Relaxed structures from a DFT study of interstitial O at the perfect basal screw dislocation in GaN (P63mc)

They can include metastable forms and reference structures, such as a clean host or a free molecule. Learned potentials proposed many of the starting structures, and made any amorphous part.

The defect in the perfect supercell (Ga288N288O), relaxed in r2SCAN:
577
Lattice="16.5425 -15.5511 0 16.5425 15.5511 0 0 0 12.7345" pbc="T T T"
Ga 18.376 -10.428 0.015
N 18.381 -8.452 0.003
Ga 14.71 -7.795 0.004
N 14.709 -5.838 0
Ga 18.386 10.36 -0.001
N 18.396 12.311 0.005
Ga 17.456 -13.264 1.503
N 15.543 -13.647 1.583
N 17.473 -11.155 1.596
N 11.942 -11.01 1.587
Ga 15.655 -10.429 1.587
Ga 21.16 -10.345 1.586
N 15.635 -8.456 1.588
N 10.109 -8.418 1.589
N 21.146 -8.404 1.592
Ga 11.948 -7.784 1.588
Ga 17.465 -7.797 1.587
Ga 22.983 -7.771 1.59
N 6.439 -5.826 1.589
N 11.951 -5.831 1.589
N 17.464 -5.84 1.589
N 22.976 -5.822 1.589
Ga 10.115 -5.19 1.589
Ga 15.628 -5.196 1.589
Ga 21.135 -5.193 1.589
Ga 26.648 -5.188 1.59
N 4.61 -3.233 1.589
N 10.118 -3.237 1.589
N 15.627 -3.242 1.589
N 21.132 -3.239 1.589
N 26.635 -3.236 1.59
Ga 6.447 -2.593 1.589
Ga 11.956 -2.601 1.589
Ga 17.463 -2.599 1.589
Ga 22.968 -2.597 1.589
Ga 28.473 -2.599 1.59
N 6.458 -0.637 1.59
N 11.96 -0.647 1.589
N 17.463 -0.646 1.589
N 22.964 -0.643 1.589
N 28.446 -0.642 1.588
Ga 4.614 -0.007 1.585
Ga 10.125 -0.007 1.59
Ga 15.627 -0.007 1.589
Ga 21.13 -0.004 1.589
Ga 26.617 -0.003 1.588
Ga 31.892 -0.043 1.603
N 1.394 0.201 1.586
N 10.12 1.947 1.59
N 15.627 1.947 1.589
N 21.132 1.95 1.589
N 4.591 1.956 1.59
N 26.633 1.951 1.588
Ga 6.453 2.588 1.587
Ga 11.957 2.586 1.59
Ga 17.463 2.588 1.589
Ga 22.969 2.589 1.589
Ga 28.472 2.589 1.586
N 6.446 4.541 1.591
N 11.953 4.538 1.59
N 17.463 4.541 1.59
N 22.974 4.542 1.589
Ga 10.117 5.18 1.59
Ga 15.626 5.179 1.59
Ga 21.137 5.18 1.589
Ga 26.648 5.18 1.588
N 10.11 7.131 1.59
N 15.622 7.132 1.59
N 21.14 7.132 1.589
Ga 11.948 7.769 1.59
Ga 17.461 7.772 1.59
Ga 22.977 7.772 1.589
N 11.942 9.719 1.59
N 17.456 9.725 1.592
Ga 15.595 10.33 1.592
Ga 21.144 10.363 1.589
N 15.551 12.254 1.593
Ga 17.4 12.868 1.592
N 16.967 14.654 1.741
Ga 14.681 -12.966 3.175
N 14.7 -11.018 3.182
N 20.241 -10.989 3.184
Ga 12.864 -10.375 3.177
Ga 18.372 -10.417 3.154
N 18.383 -8.45 3.175
N 12.868 -8.422 3.179
N 23.899 -8.416 3.181
Ga 9.191 -7.78 3.181
Ga 14.711 -7.795 3.171
Ga 20.215 -7.785 3.181
N 9.195 -5.827 3.181
N 14.709 -5.839 3.177
N 20.216 -5.832 3.182
N 25.73 -5.827 3.182
Ga 7.358 -5.188 3.181
Ga 12.872 -5.195 3.18
Ga 18.38 -5.193 3.179
Ga 23.893 -5.184 3.182
N 7.363 -3.234 3.182
N 12.873 -3.241 3.181
N 18.379 -3.24 3.18
N 23.885 -3.233 3.182
N 29.378 -3.245 3.188
Ga 3.697 -2.616 3.187
Ga 9.202 -2.598 3.182
Ga 14.71 -2.601 3.18
Ga 20.216 -2.598 3.18
Ga 25.722 -2.596 3.183
N 3.784 -0.657 3.228
N 9.209 -0.644 3.182
N 14.711 -0.647 3.181
N 20.215 -0.645 3.181
N 25.711 -0.642 3.186
Ga 7.375 -0.006 3.183
Ga 12.876 -0.007 3.181
Ga 18.379 -0.005 3.181
Ga 23.877 -0.003 3.182
Ga 29.308 0.002 3.213
N 12.873 1.946 3.181
N 18.38 1.948 3.181
N 7.364 1.95 3.183
N 23.884 1.95 3.181
N 29.377 1.955 3.187
Ga 3.795 2.648 3.203
Ga 9.205 2.588 3.181
Ga 14.71 2.587 3.181
Ga 20.216 2.589 3.181
Ga 25.721 2.59 3.181
N 9.199 4.54 3.183
N 14.708 4.54 3.182
N 20.219 4.542 3.181
N 25.729 4.543 3.181
Ga 7.364 5.183 3.182
Ga 12.87 5.177 3.182
Ga 18.381 5.181 3.182
Ga 23.892 5.181 3.181
N 12.864 7.128 3.183
N 18.382 7.134 3.183
N 23.895 7.134 3.181
Ga 9.194 7.773 3.182
Ga 14.702 7.763 3.187
Ga 20.222 7.77 3.182
N 14.692 9.71 3.196
N 20.228 9.721 3.182
Ga 12.856 10.359 3.184
Ga 18.388 10.354 3.186
N 18.404 12.301 3.183
Ga 14.675 12.95 3.185
N 31.095 -0.657 3.254
Ga 2 0.016 3.31
O 18.489 -13.477 3.353
Ga 32.157 -0.014 4.742
Ga 17.469 12.969 4.748
N 15.638 -13.603 4.755
N 11.942 -11.006 4.773
N 17.461 -10.992 4.781
Ga 15.614 -10.366 4.769
Ga 21.152 -10.352 4.783
N 10.11 -8.417 4.772
N 15.624 -8.42 4.771
N 21.143 -8.409 4.775
Ga 11.95 -7.783 4.771
Ga 17.466 -7.791 4.763
Ga 22.982 -7.774 4.773
N 6.44 -5.827 4.774
N 11.952 -5.83 4.772
N 17.465 -5.836 4.769
N 22.975 -5.824 4.773
Ga 10.115 -5.191 4.773
Ga 15.627 -5.197 4.769
Ga 21.136 -5.188 4.771
Ga 26.647 -5.188 4.775
N 4.613 -3.239 4.784
N 10.118 -3.237 4.773
N 15.626 -3.242 4.771
N 21.133 -3.235 4.772
N 26.635 -3.237 4.777
Ga 6.451 -2.601 4.778
Ga 11.956 -2.6 4.772
Ga 17.462 -2.599 4.771
Ga 22.969 -2.595 4.774
Ga 28.471 -2.598 4.779
N 0.945 -0.605 4.78
N 6.484 -0.647 4.789
N 11.96 -0.646 4.773
N 17.463 -0.646 4.772
N 22.964 -0.642 4.775
N 28.43 -0.647 4.806
Ga 4.666 -0.008 4.814
Ga 10.126 -0.006 4.774
Ga 15.628 -0.006 4.772
Ga 21.129 -0.003 4.773
Ga 26.611 -0.001 4.788
N 10.121 1.948 4.773
N 15.627 1.948 4.772
N 4.628 1.951 4.79
N 21.132 1.95 4.773
N 26.634 1.952 4.776
Ga 6.47 2.595 4.785
Ga 11.958 2.587 4.773
Ga 17.463 2.588 4.773
Ga 22.968 2.59 4.773
Ga 28.47 2.594 4.777
N 6.445 4.546 4.776
N 11.954 4.54 4.775
N 17.464 4.541 4.774
N 22.973 4.543 4.773
Ga 10.118 5.181 4.774
Ga 15.627 5.178 4.774
Ga 21.136 5.181 4.774
Ga 26.647 5.182 4.772
N 10.111 7.133 4.774
N 15.626 7.13 4.777
N 21.139 7.134 4.775
Ga 11.949 7.772 4.775
Ga 17.462 7.772 4.775
Ga 22.978 7.772 4.774
N 11.941 9.723 4.779
N 17.462 9.725 4.776
Ga 15.625 10.369 4.771
Ga 21.145 10.36 4.777
N 15.63 12.328 4.769
Ga 17.431 -12.908 4.865
N 18.399 -13.595 6.374
Ga 14.697 -12.968 6.36
N 14.704 -11.014 6.361
N 20.226 -11.003 6.365
Ga 12.864 -10.373 6.363
Ga 18.391 -10.353 6.369
N 12.869 -8.42 6.364
N 18.386 -8.409 6.364
N 23.899 -8.415 6.365
Ga 9.192 -7.78 6.364
Ga 14.706 -7.78 6.363
Ga 20.223 -7.771 6.366
N 9.196 -5.828 6.365
N 14.708 -5.829 6.363
N 20.219 -5.822 6.365
N 25.73 -5.825 6.367
Ga 7.359 -5.19 6.367
Ga 12.871 -5.191 6.363
Ga 18.38 -5.19 6.362
Ga 23.893 -5.185 6.366
N 7.366 -3.237 6.37
N 12.873 -3.238 6.364
N 18.378 -3.237 6.363
N 23.886 -3.234 6.367
N 29.409 -3.23 6.364
Ga 3.683 -2.595 6.367
Ga 9.204 -2.599 6.367
Ga 14.71 -2.6 6.363
Ga 20.215 -2.596 6.364
Ga 25.722 -2.595 6.369
N 3.693 -0.636 6.374
N 9.218 -0.646 6.37
N 14.713 -0.646 6.363
N 20.212 -0.643 6.364
N 25.707 -0.643 6.377
N 31.253 -0.634 6.361
Ga 1.852 0.001 6.392
Ga 7.389 -0.004 6.377
Ga 12.879 -0.006 6.363
Ga 18.378 -0.005 6.364
Ga 23.876 -0.002 6.37
Ga 29.403 -0.009 6.363
N 7.377 1.95 6.372
N 12.876 1.947 6.364
N 18.378 1.949 6.365
N 29.406 1.948 6.359
N 23.884 1.952 6.366
Ga 3.695 2.599 6.375
Ga 9.212 2.591 6.368
Ga 14.712 2.588 6.365
Ga 20.215 2.59 6.365
Ga 25.721 2.591 6.367
N 9.201 4.543 6.366
N 14.71 4.54 6.366
N 20.218 4.543 6.365
N 25.728 4.543 6.365
Ga 7.365 5.186 6.367
Ga 12.874 5.182 6.365
Ga 18.381 5.183 6.366
Ga 23.891 5.182 6.365
N 12.871 7.135 6.366
N 18.381 7.136 6.367
N 23.896 7.134 6.365
Ga 9.195 7.774 6.366
Ga 14.708 7.777 6.365
Ga 20.218 7.775 6.366
N 14.707 9.731 6.365
N 20.219 9.729 6.367
Ga 12.867 10.367 6.365
Ga 18.381 10.374 6.363
N 18.381 12.332 6.359
Ga 14.707 12.962 6.363
N 15.627 -13.597 7.949
Ga 17.464 -12.952 7.957
N 11.944 -11.012 7.953
N 17.466 -11.001 7.951
Ga 15.623 -10.37 7.954
Ga 21.148 -10.365 7.959
N 10.111 -8.418 7.956
N 15.625 -8.418 7.954
N 21.143 -8.414 7.955
Ga 11.949 -7.781 7.955
Ga 17.461 -7.773 7.955
Ga 22.98 -7.775 7.956
N 6.436 -5.825 7.957
N 11.953 -5.829 7.956
N 17.462 -5.824 7.955
N 22.974 -5.824 7.957
Ga 10.116 -5.191 7.957
Ga 15.625 -5.188 7.955
Ga 21.137 -5.183 7.956
Ga 26.653 -5.185 7.957
N 4.602 -3.23 7.959
N 10.122 -3.238 7.957
N 15.625 -3.236 7.956
N 21.131 -3.232 7.956
N 26.649 -3.232 7.957
Ga 6.443 -2.597 7.958
Ga 11.959 -2.599 7.957
Ga 17.462 -2.599 7.956
Ga 22.967 -2.594 7.957
Ga 28.489 -2.594 7.957
N 0.921 -0.64 7.963
N 6.453 -0.641 7.958
N 11.968 -0.646 7.956
N 17.463 -0.645 7.956
N 22.959 -0.642 7.957
N 28.486 -0.641 7.957
Ga 4.616 0 7.962
Ga 10.137 -0.005 7.957
Ga 15.628 -0.006 7.957
Ga 21.126 -0.003 7.957
Ga 26.644 -0.005 7.957
Ga 32.164 -0.002 7.958
N 10.13 1.949 7.956
N 15.627 1.947 7.957
N 26.646 1.95 7.955
N 4.615 1.954 7.956
N 21.13 1.95 7.957
Ga 6.453 2.593 7.958
Ga 11.964 2.589 7.956
Ga 17.462 2.589 7.957
Ga 22.966 2.591 7.956
Ga 28.485 2.585 7.954
N 6.443 4.545 7.957
N 11.957 4.542 7.957
N 17.463 4.542 7.957
N 22.972 4.544 7.956
Ga 10.122 5.184 7.956
Ga 15.627 5.184 7.957
Ga 21.135 5.183 7.957
Ga 26.65 5.18 7.955
N 10.115 7.136 7.956
N 15.627 7.138 7.957
N 21.137 7.136 7.957
Ga 11.953 7.776 7.957
Ga 17.464 7.78 7.958
Ga 22.976 7.773 7.957
N 11.949 9.728 7.957
N 17.465 9.735 7.958
Ga 15.624 10.37 7.958
Ga 21.14 10.366 7.959
N 15.624 12.324 7.958
Ga 17.464 12.956 7.96
N 18.395 -13.595 9.518
Ga 14.699 -12.965 9.545
N 14.701 -11.011 9.542
N 20.226 -11.002 9.547
Ga 12.864 -10.372 9.545
Ga 18.389 -10.351 9.541
N 12.868 -8.42 9.546
N 18.387 -8.405 9.543
N 23.9 -8.413 9.547
Ga 9.192 -7.78 9.548
Ga 14.705 -7.779 9.547
Ga 20.223 -7.769 9.545
N 9.196 -5.828 9.548
N 14.708 -5.828 9.547
N 20.22 -5.821 9.547
N 25.731 -5.825 9.546
Ga 7.358 -5.189 9.548
Ga 12.871 -5.191 9.548
Ga 23.893 -5.185 9.547
N 7.365 -3.237 9.546
N 12.873 -3.238 9.549
N 18.378 -3.238 9.549
N 23.887 -3.233 9.546
Ga 9.204 -2.599 9.547
Ga 14.71 -2.6 9.55
Ga 20.214 -2.597 9.549
Ga 25.724 -2.595 9.545
N 3.69 -0.634 9.547
N 9.22 -0.646 9.544
N 14.713 -0.647 9.55
N 20.212 -0.644 9.549
N 25.711 -0.643 9.538
Ga 1.845 0.003 9.543
Ga 7.39 -0.003 9.539
Ga 12.879 -0.006 9.55
Ga 18.377 -0.005 9.549
Ga 23.879 -0.002 9.544
Ga 29.405 -0.007 9.55
N 12.876 1.947 9.549
N 18.378 1.949 9.549
N 29.404 1.949 9.546
N 7.381 1.951 9.54
N 23.885 1.951 9.546
Ga 3.692 2.595 9.546
Ga 9.214 2.591 9.545
Ga 14.711 2.588 9.549
Ga 20.214 2.59 9.548
Ga 25.722 2.59 9.543
N 9.203 4.544 9.546
N 14.71 4.541 9.548
N 20.217 4.543 9.548
N 25.729 4.543 9.546
Ga 7.367 5.187 9.546
Ga 12.874 5.182 9.549
Ga 18.381 5.183 9.549
Ga 23.892 5.182 9.547
N 12.87 7.134 9.549
N 18.381 7.136 9.549
N 23.896 7.134 9.548
Ga 9.195 7.775 9.547
Ga 14.708 7.776 9.549
Ga 20.218 7.775 9.549
N 20.219 9.729 9.549
Ga 18.379 -5.191 9.55
N 29.409 -3.231 9.55
Ga 3.682 -2.592 9.552
N 31.253 -0.635 9.554
N 14.707 9.73 9.55
Ga 12.868 10.367 9.55
Ga 18.381 10.374 9.554
N 18.382 12.33 9.559
Ga 14.707 12.962 9.555
N 15.63 -13.595 11.136
Ga 17.459 -12.909 11.077
N 11.943 -11.007 11.136
N 17.453 -10.972 11.117
Ga 15.615 -10.364 11.135
Ga 21.155 -10.35 11.13
N 10.11 -8.418 11.14
N 15.621 -8.415 11.138
N 21.145 -8.404 11.134
Ga 11.95 -7.783 11.14
Ga 17.466 -7.795 11.147
Ga 22.982 -7.772 11.14
N 6.439 -5.826 11.14
N 11.952 -5.83 11.14
N 17.465 -5.838 11.142
N 22.976 -5.822 11.14
Ga 10.115 -5.191 11.14
Ga 15.627 -5.198 11.142
Ga 21.136 -5.189 11.142
Ga 26.648 -5.187 11.139
N 4.609 -3.237 11.136
N 10.118 -3.237 11.14
N 15.626 -3.243 11.141
N 21.133 -3.236 11.14
N 26.637 -3.236 11.137
Ga 6.449 -2.6 11.137
Ga 11.956 -2.6 11.141
Ga 17.462 -2.6 11.141
Ga 22.969 -2.595 11.139
Ga 28.474 -2.597 11.136
N 6.487 -0.647 11.125
N 11.961 -0.646 11.141
N 17.463 -0.646 11.141
N 22.965 -0.642 11.137
N 28.441 -0.646 11.112
Ga 4.669 0.002 11.107
Ga 10.126 -0.006 11.14
Ga 15.628 -0.006 11.141
Ga 21.129 -0.004 11.139
Ga 26.618 -0.002 11.127
N 10.121 1.948 11.141
N 15.627 1.948 11.141
N 21.132 1.95 11.139
N 4.644 1.957 11.119
N 26.635 1.952 11.135
Ga 6.469 2.598 11.127
Ga 11.958 2.587 11.14
Ga 17.463 2.588 11.141
Ga 22.969 2.59 11.139
Ga 28.472 2.592 11.13
N 6.45 4.55 11.136
N 11.954 4.54 11.139
N 17.464 4.541 11.14
N 22.973 4.543 11.139
Ga 10.118 5.181 11.14
Ga 15.627 5.179 11.14
Ga 21.136 5.182 11.14
Ga 26.648 5.181 11.139
N 10.112 7.133 11.14
N 15.626 7.13 11.139
N 21.139 7.135 11.14
Ga 11.949 7.772 11.139
Ga 17.462 7.774 11.141
Ga 22.977 7.772 11.14
N 11.942 9.723 11.136
N 17.462 9.726 11.142
Ga 15.625 10.368 11.145
Ga 21.143 10.363 11.139
N 15.629 12.324 11.147
N 0.939 -0.62 11.159
Ga 32.165 0 11.166
Ga 17.468 12.972 11.167
N 18.477 -13.469 12.576
Ga 2.026 0.132 12.575
Ga 14.68 -12.967 12.718
N 14.702 -11.017 12.726
N 20.255 -10.968 12.73
Ga 12.866 -10.375 12.732
N 12.868 -8.422 12.732
N 23.898 -8.415 12.732
Ga 9.191 -7.78 12.731
Ga 20.214 -7.79 12.731
N 9.195 -5.827 12.732
N 20.217 -5.834 12.731
N 25.731 -5.827 12.732
Ga 7.358 -5.188 12.732
Ga 12.872 -5.195 12.732
Ga 18.381 -5.195 12.732
Ga 23.894 -5.184 12.732
N 7.363 -3.234 12.732
N 12.873 -3.241 12.732
N 18.379 -3.241 12.732
N 23.886 -3.233 12.731
N 29.382 -3.242 12.728
Ga 3.69 -2.598 12.729
Ga 9.202 -2.598 12.732
Ga 14.71 -2.601 12.732
Ga 20.215 -2.598 12.732
Ga 25.723 -2.596 12.73
N 3.784 -0.651 12.687
N 31.127 -0.656 12.674
N 9.21 -0.644 12.732
N 14.711 -0.647 12.732
N 20.215 -0.645 12.732
N 25.711 -0.642 12.726
Ga 7.375 -0.005 12.731
Ga 12.876 -0.007 12.733
Ga 18.379 -0.005 12.732
Ga 23.878 -0.003 12.73
Ga 29.327 -0.001 12.704
N 12.874 1.946 12.733
N 18.38 1.948 12.732
N 7.365 1.95 12.731
N 23.884 1.95 12.73
N 29.377 1.953 12.722
Ga 3.741 2.65 12.697
Ga 9.205 2.588 12.732
Ga 14.71 2.587 12.732
Ga 20.216 2.589 12.732
Ga 25.721 2.59 12.729
N 9.2 4.541 12.732
N 14.708 4.54 12.732
N 20.218 4.542 12.732
N 25.729 4.543 12.73
Ga 7.364 5.184 12.731
Ga 12.87 5.177 12.732
Ga 18.381 5.181 12.732
Ga 23.892 5.181 12.731
N 12.864 7.128 12.731
N 18.382 7.134 12.733
N 23.895 7.134 12.732
Ga 9.194 7.773 12.732
Ga 14.702 7.763 12.728
Ga 20.221 7.771 12.733
N 14.693 9.71 12.722
N 20.225 9.723 12.733
Ga 12.857 10.36 12.731
Ga 14.681 12.948 12.732
